TASK gives a C dangling bond (backed by three Si) near the interface of SiO2 on the polar faces of 4H-SiC (model 3) (0.9 Å into the 4H-SiC from interface 2, the C face, (000-1), of 4H-SiC against SiO2) (remark: one site in one model; the same calculation in HSE06 failed its lab check) a transition level above valence band of 4H-SiC (0/-1) of 1.62 eV.

r2SCAN predicts that an O vacancy near where Al2O3 meets the (0001) face of 4H-SiC (2.2 Å into the amorphous Al2O3 from interface 2, the C face, (000-1), of 4H-SiC against Al2O3, at a site bonded to 3 Al) (remark: one site in one model; a metastable level in HSE06; includes a wider rearrangement of the stack; the same calculation in HSE06 missed its lab check) has a transition level above valence band of 4H-SiC (+1/0) of 1.37 eV.